{"compound": "Nb-Ru-Pd compound NbRuPd", "space_group": "C2/m, #12", "method": "DFT (r2SCAN)", "mean interband ε″ (800–2500 nm)": 46}
{"compound": "Mg-Pd-Ga compound Mg2PdGa3", "space_group": "P6_3/mmc, #194", "method": "DFT (r2SCAN)", "CIE L*": 87, "color coordinate a*": 0.00, "colour coordinate b*": 1, "CIELAB chroma C*": 1}
{"compound": "CuPdOSe", "space_group": "P4/nmm", "method": "DFT (r2SCAN)", "avg. Bader charge (Cu) [e]": 0.53, "avg. Bader charge (Pd) [e]": -0.09, "avg. Bader charge (O) [e]": -1.03, "avg. Bader charge (Se) [e]": 0.58}
{"compound": "Ac2MgZrO6", "space_group": "P21/c", "method": "DFT (r2SCAN)", "avg. Bader charge (Mg) [e]": 1.76, "avg. Bader charge (Ac) [e]": 2.26, "avg. Bader charge (Zr) [e]": 2.59, "avg. Bader charge (O) [e]": -1.48}